## Au/Cu(111) (single adatom, B step, triangular microfacet)
RPBE results
step-foot site energy referenced to the terrace: -0.442 eV

## lone iridium adatom at a B step on Ir(111) whose edge has copper in every second site
DFT (PBEsol) results
remark: the adatom is metastable, as it's lower once it enters or rearranges the surface; the added element's arrangement is assumed
step-foot site energy referenced to the terrace: -1.023 eV

## a single Rh adatom at an A step (with a square microfacet), with Ge in every second site of its edge, of Rh(111)
r²SCAN+rVV10 results
remark: the adatom is metastable, as it's lower once it enters or rearranges the surface; the slab's magnetism may be an artefact; the added element's arrangement is assumed
step-foot site energy referenced to the terrace: -1.248 eV